DFT results

[MACE-MPA-0+D3(BJ) (machine-learned potential)] CaMgPCl (R3m): lowest optical phonon frequency at Γ (imaginary shown as negative) = 108.9 cm^-1
[DFT-HSE06] Hf3S5Se, 2D form: electron affinity = 4.85 eV
[optB88-vdW] V4CN3 (P3m1), at 4.5 GPa: volume = 10.8 Å³/atom
[DFT-PBEsol] Ti2ZnSn (Pmmm), at 3 GPa: density of states within about 0.2 eV of the Fermi energy = 0.743 states/eV per atom, average Fermi velocity = 3.288 10⁵ m/s